Crystal  System  Functional  Remark  Intrinsic coercive field from the path's steepest slope (forward) [MV/cm]  Intrinsic coercive field from the path's steepest slope (backward) [MV/cm]
wurtzite-structure AlN containing 16.7 at.% magnesium and 16.7 at.% hafnium relative to total cations  (0001) layer under equibiaxial strain of -1%, one Al32Mg8Hf8N48 special quasi-random cell, domain-wall-free polarity inversion through the h-BN-like layered structure  DFT (LDA)  the same calculation in r2SCAN+rVV10 missed its lab check; real films switch at far lower fields  26.6  26.0
wurtzite-structure Al0.75Sc0.25N containing 8.33 at.% calcium and 8.33 at.% hafnium relative to total cations  unstressed, one Al28Sc12Hf4Ca4N48 SQS, uniform polarity inversion across the flat-layer hexagonal state  DFT (LDA)  the same calculation in r2SCAN+rVV10 missed its lab check; real films switch at far lower fields  7.0  6.2
polar orthorhombic Hf0.5Zr0.5O2 (space group 29) with cation-site Zn at 3.12% and compensating O vacancies on 1.56% of the O sublattice  ε = +2% (biaxial), (111) film, Zr16Hf15ZnO63 SQS supercell, uniform P reversal, oxygen moving across the cation planes via a Pbcm structure  DFT (LDA)  the same calculation in r2SCAN+rVV10 missed its lab check; real films switch at far lower fields  18.0  16.7
wurtzite-structure Al0.75Sc0.25N containing 4.17 at.% calcium and 4.17 at.% hafnium relative to total cations  unstressed, one Al32Sc12Hf2Ca2N48 SQS, uniform polarity inversion across the flat-layer hexagonal state  r²SCAN+rVV10  this method missed its lab check; real films switch at far lower fields  14.6  12.4
orthorhombic Pca2₁ Hf0.5Zr0.5O2  ε = 0% (biaxial), (101) film, Hf16Zr16O64 SQS supercell, uniform P reversal, oxygen moving across the cation planes via a Pbcm structure  r²SCAN+rVV10  this method missed its lab check; real films switch at far lower fields  16.0  16.0
polar orthorhombic HfO2 (space group 29) with cation-site Be at 3.12% and compensating O vacancies on 1.56% of the O sublattice  ε = 0% (biaxial), (001) film, Hf31BeO63 SQS supercell, uniform P reversal, oxygen moving across the cation planes via a Pbcm structure  DFT-PBEsol  the same calculation in r2SCAN+rVV10 missed its lab check; real films switch at far lower fields  25.3  17.6
Pca2₁ HfO2 with 6.25% Ce on the cation sites  ε = +1% (biaxial), (001) film, Hf30Ce2O64 SQS supercell, uniform P reversal, spacer and polar layers trading places  r²SCAN+rVV10  this method missed its lab check; probably an upper bound; real films switch at far lower fields  15.3  14.9
polar orthorhombic Hf0.5Zr0.5O2 (space group 29) with cation-site La at 12.5% and compensating O vacancies on 3.12% of the O sublattice  ε = 0% (biaxial), (001) film, Hf14Zr14La4O62 SQS supercell, uniform P reversal, oxygen moving across the cation planes via a Pbcm structure  DFT-PBEsol  the same calculation in r2SCAN+rVV10 missed its lab check; includes an atom's hop to another site; real films switch at far lower fields  17.9  30.7
polar Pca2₁ Hf0.5Zr0.5O2 with cation-site fractions of 12.5% Y and 6.25% W  σ = 0, one Hf13Zr13Y4W2O64 SQS supercell, coherent polarization reversal with polar/spacer layer exchange  DFT-PBEsol  the same calculation in r2SCAN+rVV10 missed its lab check; real films switch at far lower fields  11.9  6.6
orthorhombic Pca2_1 ZrO2:Sr (3.12% of cation sites) with compensating vacancies on 1.56% and additional uncompensated vacancies on 3.12% of the O sites  zero stress, single Zr31SrO61 SQS, homogeneous polarization switching via Pbcm, O ions crossing the cation planes  DFT-PBEsol  the same calculation in r2SCAN+rVV10 missed its lab check; real films switch at far lower fields  13.6  13.1
wurtzite-structure GaN containing 8.33 at.% lithium and 16.7 at.% silicon relative to total cations  unstressed, one Ga36Si8Li4N48 SQS, uniform polarity inversion across the flat-layer hexagonal state  DFT (LDA)  the same calculation in r2SCAN+rVV10 missed its lab check; real films switch at far lower fields  46.4  45.8
wurtzite AlN with Li on 4.17% of the cation sites and P on 4.17% of the cation sites  stress-free, one quasi-random Al44Li2P2N48 cell, uniform polarization reversal through the layered hexagonal structure  DFT (LDA)  the same calculation in r2SCAN+rVV10 missed its lab check; real films switch at far lower fields  26.9  26.6
Pca2₁ Hf0.5Zr0.5O2 with 6.25% Sn on the cation sites  -2% biaxially strained (111) film, disorder represented by a single Hf15Zr15Sn2O64 SQS, concerted polarization flip along the tetragonal pathway  DFT-PBEsol  the same calculation in r2SCAN+rVV10 missed its lab check; real films switch at far lower fields  10.9  10.6
polar orthorhombic Hf0.5Zr0.5O2 (space group 29) with cation-site Ba at 3.12% and compensating O vacancies on 1.56% of the O sublattice  ε = +2% (biaxial), (111) film, Zr16Hf15BaO63 SQS supercell, uniform P reversal, spacer and polar layers trading places  r²SCAN+rVV10  this method missed its lab check; another path to the same state is lower; real films switch at far lower fields  11.9  11.4
wurtzite ZnO with Ge on 2.08% of the cation sites and compensating vacancies on 2.08% of the cation sites  stress-free, one quasi-random Zn46GeO48 cell, uniform polarization reversal through the layered hexagonal structure  DFT-PBEsol  the same calculation in r2SCAN+rVV10 missed its lab check; real films switch at far lower fields  18.4  17.6
wurtzite Zn0.67Mg0.33O alloyed with Ca at 4.17% of the cation sites  unstressed, one Zn30Mg16Ca2O48 SQS, uniform polarity inversion across the flat-layer hexagonal state  DFT-PBEsol  the same calculation in r2SCAN+rVV10 missed its lab check; real films switch at far lower fields  11.4  11.6